{"compound": "BiTeI", "space_group": "P3m1", "method": "r2SCAN, static, by perturbation theory", "static powder d_eff [pm/V]": 74.44, "maximum static SHG coefficient for parallel polarizations [pm/V]": 110.90}